Computed values

Within HSE06, NbVP in Pnma (r2SCAN-optimized geometry with lattice parameters b < a < c) is found to have a ballistic conductance per unit area across the (001) plane of 0.575 ×10¹⁵ S/m², a ballistic conductance per unit area across the (100) plane of 0.704 ×10¹⁵ S/m², a ballistic conductance per unit area across the (010) plane of 0.621 ×10¹⁵ S/m², a ballistic conductance per unit area across the (110) plane of 0.638 ×10¹⁵ S/m², a ballistic conductance per unit area across the (101) plane of 0.652 ×10¹⁵ S/m² and a ballistic conductance per unit area across the (011) plane of 0.614 ×10¹⁵ S/m².

Within HSE06, LaPt2Ge2 in P4/nmm (r2SCAN lattice parameters and atomic positions) is found to have a ballistic conductance per unit area across the (001) plane of 0.234 ×10¹⁵ S/m², a ballistic conductance per unit area across the (100) plane of 0.616 ×10¹⁵ S/m², a ballistic conductance per unit area across the (110) plane of 0.614 ×10¹⁵ S/m², a ballistic conductance per unit area across the (101) plane of 0.573 ×10¹⁵ S/m² and a ballistic conductance per unit area across the (111) plane of 0.589 ×10¹⁵ S/m².

LaPdSb in P6_3/mmc (r2SCAN lattice parameters and atomic positions) was studied in PBEsol (remark: without dispersion, so weakly bound layers or chains may lie too far apart), where its ballistic conductance per unit area across the (0001) plane equals 0.0468 ×10¹⁵ S/m², its ballistic conductance per unit area across the (10-10) plane equals 0.0805 ×10¹⁵ S/m², its ballistic conductance per unit area across the (11-20) plane equals 0.0807 ×10¹⁵ S/m² and its ballistic conductance per unit area across the (10-11) plane equals 0.0758 ×10¹⁵ S/m².

Within r²SCAN + SOC, Hf3Cu4Si4 in Immm (r²SCAN geometry, a < b < c setting) is found to have a ballistic conductance per unit area across the (001) plane of 0.386 ×10¹⁵ S/m², a ballistic conductance per unit area across the (100) plane of 0.365 ×10¹⁵ S/m², a ballistic conductance per unit area across the (010) plane of 0.501 ×10¹⁵ S/m², a ballistic conductance per unit area across the (110) plane of 0.406 ×10¹⁵ S/m², a ballistic conductance per unit area across the (101) plane of 0.361 ×10¹⁵ S/m² and a ballistic conductance per unit area across the (011) plane of 0.479 ×10¹⁵ S/m².

V3B4 in Immm was studied in r2SCAN (remark: not checked against measurements), where its ballistic conductance per unit area across the (111) plane equals 0.804 ×10¹⁵ S/m² and its direction-averaged specific Sharvin conductance equals 0.801 ×10¹⁵ S/m².

Within r²SCAN + SOC, HfCd in P4/nmm (r2SCAN lattice parameters and atomic positions) is found to have a ballistic conductance per unit area across the (001) plane of 0.387 ×10¹⁵ S/m², a ballistic conductance per unit area across the (100) plane of 0.465 ×10¹⁵ S/m², a ballistic conductance per unit area across the (110) plane of 0.509 ×10¹⁵ S/m², a ballistic conductance per unit area across the (101) plane of 0.469 ×10¹⁵ S/m² and a ballistic conductance per unit area across the (111) plane of 0.514 ×10¹⁵ S/m².

Within HSE06, tetraberyllium boride in P4/nmm (r2SCAN lattice parameters and atomic positions) is found to have a ballistic conductance per unit area across the (001) plane of 0.289 ×10¹⁵ S/m², a ballistic conductance per unit area across the (100) plane of 0.594 ×10¹⁵ S/m², a ballistic conductance per unit area across the (110) plane of 0.596 ×10¹⁵ S/m², a ballistic conductance per unit area across the (101) plane of 0.569 ×10¹⁵ S/m² and a ballistic conductance per unit area across the (111) plane of 0.575 ×10¹⁵ S/m².

osmium monosilicide in Pm-3m was studied in TASK (remark: not checked against measurements), where its ballistic conductance per unit area across the (001) plane equals 0.385 ×10¹⁵ S/m², its ballistic conductance per unit area across the (110) plane equals 0.411 ×10¹⁵ S/m², its ballistic conductance per unit area across the (111) plane equals 0.424 ×10¹⁵ S/m² and its direction-averaged specific Sharvin conductance equals 0.409 ×10¹⁵ S/m².

Within r²SCAN + SOC, SrNiGe in Pnma (r2SCAN-optimized geometry with lattice parameters b < a < c) is found to have a ballistic conductance per unit area across the (111) plane of 0.299 ×10¹⁵ S/m².

BaIrIn2 in Cmcm (at the r2SCAN equilibrium geometry, lattice constants ordered a < c < b) was studied in r²SCAN + SOC, where its ballistic conductance per unit area across the (111) plane equals 0.371 ×10¹⁵ S/m².

Within r2SCAN, BaPtAs in P2_13 (r2SCAN lattice parameters and atomic positions) (remark: without dispersion, so weakly bound layers or chains may lie too far apart) is found to have a ballistic conductance per unit area across the (001) plane of 0.108 ×10¹⁵ S/m², a ballistic conductance per unit area across the (110) plane of 0.108 ×10¹⁵ S/m² and a ballistic conductance per unit area across the (111) plane of 0.109 ×10¹⁵ S/m².

Within PBEsol, Ni2Si in Pnma (r2SCAN structure, axes b < a < c) is found to have a ballistic conductance per unit area across the (001) plane of 0.608 ×10¹⁵ S/m², a ballistic conductance per unit area across the (100) plane of 0.681 ×10¹⁵ S/m², a ballistic conductance per unit area across the (010) plane of 0.651 ×10¹⁵ S/m², a ballistic conductance per unit area across the (110) plane of 0.677 ×10¹⁵ S/m², a ballistic conductance per unit area across the (101) plane of 0.676 ×10¹⁵ S/m² and a ballistic conductance per unit area across the (011) plane of 0.645 ×10¹⁵ S/m².

LaPd2Ga3 in P6/mmm (r2SCAN lattice parameters and atomic positions) was studied in LAK, where its ballistic conductance per unit area across the (0001) plane equals 0.408 ×10¹⁵ S/m², its ballistic conductance per unit area across the (10-10) plane equals 0.623 ×10¹⁵ S/m², its ballistic conductance per unit area across the (11-20) plane equals 0.643 ×10¹⁵ S/m² and its ballistic conductance per unit area across the (10-11) plane equals 0.584 ×10¹⁵ S/m².

MgAu2Ga in P6_3/mmc (r2SCAN lattice parameters and atomic positions) was studied in r2SCAN, where its ballistic conductance per unit area across the (0001) plane equals 0.357 ×10¹⁵ S/m², its ballistic conductance per unit area across the (10-10) plane equals 0.611 ×10¹⁵ S/m², its ballistic conductance per unit area across the (11-20) plane equals 0.583 ×10¹⁵ S/m² and its ballistic conductance per unit area across the (10-11) plane equals 0.584 ×10¹⁵ S/m².

Ba4Bi3 in I-43d (r2SCAN lattice parameters and atomic positions) was studied in r2SCAN (remark: without dispersion, so weakly bound layers or chains may lie too far apart), where its ballistic conductance per unit area across the (001) plane equals 0.171 ×10¹⁵ S/m², its ballistic conductance per unit area across the (110) plane equals 0.166 ×10¹⁵ S/m² and its ballistic conductance per unit area across the (111) plane equals 0.166 ×10¹⁵ S/m².

Within r2SCAN, Sr2Cu2O5 in Pbam (r2SCAN structure, axes c < a < b) (remark: it has a gap, or nearly one, in some functional, so may be no metal) is found to have a ballistic conductance per unit area across the (001) plane of 0.199 ×10¹⁵ S/m², a ballistic conductance per unit area across the (100) plane of 0.101 ×10¹⁵ S/m², a ballistic conductance per unit area across the (010) plane of 0.0773 ×10¹⁵ S/m², a ballistic conductance per unit area across the (110) plane of 0.101 ×10¹⁵ S/m², a ballistic conductance per unit area across the (101) plane of 0.179 ×10¹⁵ S/m² and a ballistic conductance per unit area across the (011) plane of 0.190 ×10¹⁵ S/m².

potarite (PdHg) (r2SCAN lattice parameters and atomic positions) was studied in r2SCAN, where its ballistic conductance per unit area across the (001) plane equals 0.751 ×10¹⁵ S/m², its ballistic conductance per unit area across the (100) plane equals 0.592 ×10¹⁵ S/m², its ballistic conductance per unit area across the (110) plane equals 0.493 ×10¹⁵ S/m², its ballistic conductance per unit area across the (101) plane equals 0.590 ×10¹⁵ S/m² and its ballistic conductance per unit area across the (111) plane equals 0.577 ×10¹⁵ S/m².

Within HSE06, B19 WIr (remark: not checked against measurements) is found to have a ballistic conductance per unit area across the (111) plane of 1.01 ×10¹⁵ S/m² and a direction-averaged specific Sharvin conductance of 0.965 ×10¹⁵ S/m².

Within LAK, Au3Zn in Cmce (r2SCAN-optimized geometry, lattice parameters a > b > c) is found to have a ballistic conductance per unit area across the (111) plane of 0.457 ×10¹⁵ S/m².

Within TASK, half-Heusler MgCuSn (remark: not checked against measurements) is found to have a ballistic conductance per unit area across the (001) plane of 0.701 ×10¹⁵ S/m², a ballistic conductance per unit area across the (110) plane of 0.684 ×10¹⁵ S/m², a ballistic conductance per unit area across the (111) plane of 0.710 ×10¹⁵ S/m² and a direction-averaged specific Sharvin conductance of 0.698 ×10¹⁵ S/m².

Y6Pt13Ga4 in Im-3m (r2SCAN lattice parameters and atomic positions) was studied in r2SCAN, where its ballistic conductance per unit area across the (001) plane equals 0.245 ×10¹⁵ S/m², its ballistic conductance per unit area across the (110) plane equals 0.248 ×10¹⁵ S/m² and its ballistic conductance per unit area across the (111) plane equals 0.252 ×10¹⁵ S/m².

Within r2SCAN, Lu5Au2Te2 in Cmce (r2SCAN structure, axes b < c < a) (remark: without dispersion, so weakly bound layers or chains may lie too far apart) is found to have a ballistic conductance per unit area across the (111) plane of 0.229 ×10¹⁵ S/m².

Within r²SCAN + SOC, L11 PtCu in R-3m (r2SCAN structure) is found to have a ballistic conductance per unit area across the (0001) plane of 0.449 ×10¹⁵ S/m², a ballistic conductance per unit area across the (10-10) plane of 0.931 ×10¹⁵ S/m², a ballistic conductance per unit area across the (11-20) plane of 0.975 ×10¹⁵ S/m² and a ballistic conductance per unit area across the (10-11) plane of 0.934 ×10¹⁵ S/m².

Within r²SCAN + SOC, CoPdP in P4/nmm (r2SCAN lattice parameters and atomic positions) is found to have a ballistic conductance per unit area across the (001) plane of 0.218 ×10¹⁵ S/m², a ballistic conductance per unit area across the (100) plane of 0.220 ×10¹⁵ S/m², a ballistic conductance per unit area across the (110) plane of 0.214 ×10¹⁵ S/m², a ballistic conductance per unit area across the (101) plane of 0.223 ×10¹⁵ S/m² and a ballistic conductance per unit area across the (111) plane of 0.214 ×10¹⁵ S/m².

Within r2SCAN, HfCoP in Pnma (r2SCAN structure, axes b < a < c) (remark: its Fermi surface is small, so slight doping could change this greatly) is found to have a ballistic conductance per unit area across the (111) plane of 0.0554 ×10¹⁵ S/m².

Within LAK, BiReO4 in Cmcm (at the r2SCAN equilibrium geometry, lattice constants ordered a < c < b) is found to have a ballistic conductance per unit area across the (001) plane of 0.304 ×10¹⁵ S/m², a ballistic conductance per unit area across the (100) plane of 0.381 ×10¹⁵ S/m², a ballistic conductance per unit area across the (010) plane of 0.0408 ×10¹⁵ S/m², a ballistic conductance per unit area across the (110) plane of 0.373 ×10¹⁵ S/m², a ballistic conductance per unit area across the (101) plane of 0.448 ×10¹⁵ S/m² and a ballistic conductance per unit area across the (011) plane of 0.285 ×10¹⁵ S/m².

Within LAK, RhBe in Pm-3m (r2SCAN structure) is found to have a ballistic conductance per unit area across the (001) plane of 1.31 ×10¹⁵ S/m², a ballistic conductance per unit area across the (110) plane of 1.33 ×10¹⁵ S/m² and a ballistic conductance per unit area across the (111) plane of 1.35 ×10¹⁵ S/m².

Within r²SCAN + SOC, CaPd5 in P6/mmm (remark: not checked against measurements) is found to have a ballistic conductance per unit area across the (0001) plane of 0.887 ×10¹⁵ S/m², a ballistic conductance per unit area across the (10-10) plane of 0.604 ×10¹⁵ S/m², a ballistic conductance per unit area across the (11-20) plane of 0.617 ×10¹⁵ S/m², a ballistic conductance per unit area across the (10-11) plane of 0.847 ×10¹⁵ S/m² and a direction-averaged specific Sharvin conductance of 0.764 ×10¹⁵ S/m².

Ca2MgPd2 in Immm was studied in r²SCAN + SOC (remark: not checked against measurements), where its ballistic conductance per unit area across the (111) plane equals 0.552 ×10¹⁵ S/m² and its direction-averaged specific Sharvin conductance equals 0.523 ×10¹⁵ S/m².

LaMg2Ni in Cmcm (at the r2SCAN equilibrium geometry, lattice constants ordered a < c < b) was studied in PBEsol, where its ballistic conductance per unit area across the (111) plane equals 0.464 ×10¹⁵ S/m².

YRhSi in Pnma (r2SCAN-optimized geometry with lattice parameters b < a < c) was studied in r2SCAN, where its ballistic conductance per unit area across the (001) plane equals 0.270 ×10¹⁵ S/m², its ballistic conductance per unit area across the (100) plane equals 0.283 ×10¹⁵ S/m², its ballistic conductance per unit area across the (010) plane equals 0.407 ×10¹⁵ S/m², its ballistic conductance per unit area across the (110) plane equals 0.385 ×10¹⁵ S/m², its ballistic conductance per unit area across the (101) plane equals 0.294 ×10¹⁵ S/m² and its ballistic conductance per unit area across the (011) plane equals 0.400 ×10¹⁵ S/m².

YCuIn in P-62m (r2SCAN structure) was studied in PBEsol, where its ballistic conductance per unit area across the (0001) plane equals 0.567 ×10¹⁵ S/m², its ballistic conductance per unit area across the (10-10) plane equals 0.244 ×10¹⁵ S/m², its ballistic conductance per unit area across the (11-20) plane equals 0.242 ×10¹⁵ S/m² and its ballistic conductance per unit area across the (10-11) plane equals 0.517 ×10¹⁵ S/m².